Calculated properties

Calculations on RbLiWBr6 (C2/c) with HSE06 yield a computed electronic band gap of 1.27 eV.